Task: estimate the r2SCAN+rVV10 result for SbP (antimony phosphide) (C2/m, no. 12).
Answer: rigidity modulus 20.1 GPa, Young's modulus E 50.7 GPa, Poisson ratio 0.26, crystallographic density Dx 4.70 g/cm³, bulk modulus 32.3 GPa and universal anisotropy index (5G_V/GR + KV/KR − 6) 5.0

Task: estimate the r2SCAN+rVV10 result for AsEu2I (R-3m, no. 166).
Answer: net magnetization 3.50 Bohr magnetons per atom